With r2SCAN + T-matrix and Boltzmann transport, we obtain for S on C's site in 4H-SiC [P63mc] (4H polytype, hexagonal (h) C site, charge +2, no free-carrier scattering, 1e20 defects/cm³) (remark: this method missed its lab check on dopants that give free carriers) an average inverse relaxation time for phonon-defect scattering at 2 THz (mass term only) of 0.037 ns⁻¹, an average inverse relaxation time for phonon-defect scattering at 3 THz (mass term only) of 0.20 ns⁻¹, an average inverse relaxation time for phonon-defect scattering at 4 THz (mass term only) of 0.71 ns⁻¹, an average inverse relaxation time for phonon-defect scattering at 6 THz (mass term only) of 5.2 ns⁻¹, an average inverse relaxation time for phonon-defect scattering at 8 THz (mass term only) of 32 ns⁻¹ and an average inverse relaxation time for phonon-defect scattering at 12 THz (mass term only) of 18 ns⁻¹.

With r2SCAN + T-matrix and Boltzmann transport, we obtain for a substitutional nickel dopant in cubic carbon [Fd-3m] (q = +1, S = 1/2, n_def = 1 × 10²⁰ cm⁻³, no scattering by free electrons or holes) (remark: this method missed its lab check on dopants that give free carriers; leaves out scattering by the defect's spin or reorientation; rough, as its spin state depends on the k-points; rough, as a distortion around the defect is nearly unstable) an average inverse relaxation time for phonon-defect scattering at 4 THz (mass term only) of 0.82 ns⁻¹, an average inverse relaxation time for phonon-defect scattering at 6 THz (mass term only) of 6.3 ns⁻¹, an average inverse relaxation time for phonon-defect scattering at 8 THz (mass term only) of 41 ns⁻¹, an average inverse relaxation time for phonon-defect scattering at 12 THz (mass term only) of 350 ns⁻¹, an average inverse relaxation time for phonon-defect scattering at 16 THz (mass term only) of 87 ns⁻¹ and an average inverse relaxation time for phonon-defect scattering at 24 THz (mass term only) of 74 ns⁻¹.

With r2SCAN + T-matrix and Boltzmann transport, we obtain for bromine replacing nitrogen in gallium nitride (defects of charge +2 at 1 × 10²⁰ cm⁻³, no scattering by free electrons or holes) (remark: this method missed its lab check on dopants that give free carriers) an average inverse relaxation time for phonon-defect scattering at 1 THz (mass term only) of 0.042 ns⁻¹, an average inverse relaxation time for phonon-defect scattering at 1.5 THz (mass term only) of 0.23 ns⁻¹, an average inverse relaxation time for phonon-defect scattering at 2 THz (mass term only) of 0.79 ns⁻¹, an average inverse relaxation time for phonon-defect scattering at 3 THz (mass term only) of 5.8 ns⁻¹, an average inverse relaxation time for phonon-defect scattering at 4 THz (mass term only) of 30 ns⁻¹ and an average inverse relaxation time for phonon-defect scattering at 6 THz (mass term only) of 13 ns⁻¹.

With HSE06 (partly with r2SCAN force constants) + T-matrix and Boltzmann transport, we obtain for gold replacing indium in rhombohedral indium gallium zinc oxide [R3m] (ordered cell, defect charge +2, defect density 1e20 cm⁻³, scattering by free carriers not included) (remark: the same calculation in r2SCAN missed its lab check on dopants that give free carriers; the change in the bonds probably reaches beyond the atoms calculated; the real, disordered material conducts heat much less well) an average inverse relaxation time for phonon-defect scattering at 0.5 THz (mass term only) of 0.0076 ns⁻¹, an average inverse relaxation time for phonon-defect scattering at 1 THz (mass term only) of 0.13 ns⁻¹, an average inverse relaxation time for phonon-defect scattering at 1.5 THz (mass term only) of 0.96 ns⁻¹, an average inverse relaxation time for phonon-defect scattering at 2 THz (mass term only) of 8.5 ns⁻¹, an average inverse relaxation time for phonon-defect scattering at 3 THz (mass term only) of 18 ns⁻¹ and an average inverse relaxation time for phonon-defect scattering at 4 THz (mass term only) of 33 ns⁻¹.

With PBEsol (partly with r2SCAN force constants) + T-matrix and Boltzmann transport, we obtain for tin replacing boron in cubic boron arsenide [F-43m] (defects of charge +1 at 1 × 10²⁰ cm⁻³, no scattering by free electrons or holes) (remark: the same calculation in r2SCAN missed its lab check on dopants that give free carriers; from a small supercell, whose images affect the defect strongly) an average inverse relaxation time for phonon-defect scattering at 1.5 THz (mass term only) of 0.68 ns⁻¹, an average inverse relaxation time for phonon-defect scattering at 2 THz (mass term only) of 2.9 ns⁻¹, an average inverse relaxation time for phonon-defect scattering at 3 THz (mass term only) of 48 ns⁻¹, an average inverse relaxation time for phonon-defect scattering at 4 THz (mass term only) of 96 ns⁻¹, an average inverse relaxation time for phonon-defect scattering at 6 THz (mass term only) of 31 ns⁻¹ and an average inverse relaxation time for phonon-defect scattering at 8 THz (mass term only) of 41 ns⁻¹.

With HSE06 (partly with r2SCAN force constants) + T-matrix and Boltzmann transport, we obtain for B on As's site in zinc-blende GaAs [F-43m] (charge -2, no free-carrier scattering, 1e20 defects/cm³) (remark: the same calculation in r2SCAN missed its lab check on dopants that give free carriers) an average inverse relaxation time for phonon-defect scattering at 0.5 THz (mass term only) of 0.0085 ns⁻¹, an average inverse relaxation time for phonon-defect scattering at 1 THz (mass term only) of 0.14 ns⁻¹, an average inverse relaxation time for phonon-defect scattering at 1.5 THz (mass term only) of 0.81 ns⁻¹, an average inverse relaxation time for phonon-defect scattering at 2 THz (mass term only) of 4.0 ns⁻¹, an average inverse relaxation time for phonon-defect scattering at 3 THz (mass term only) of 23 ns⁻¹ and an average inverse relaxation time for phonon-defect scattering at 4 THz (mass term only) of 8.1 ns⁻¹.

Calculations on Sb on Ga's site in alpha-Ga2O3 [R-3c] (neutral, 1e20 defects/cm³) with PBEsol (partly with r2SCAN force constants) + T-matrix and Boltzmann transport (remark: the same calculation in r2SCAN missed its lab check) yield an average inverse relaxation time for phonon-defect scattering at 1.5 THz (mass term only) of 0.19 ns⁻¹, an average inverse relaxation time for phonon-defect scattering at 2 THz (mass term only) of 0.79 ns⁻¹, an average inverse relaxation time for phonon-defect scattering at 3 THz (mass term only) of 12 ns⁻¹, an average inverse relaxation time for phonon-defect scattering at 4 THz (mass term only) of 31 ns⁻¹, an average inverse relaxation time for phonon-defect scattering at 6 THz (mass term only) of 24 ns⁻¹ and an average inverse relaxation time for phonon-defect scattering at 8 THz (mass term only) of 21 ns⁻¹.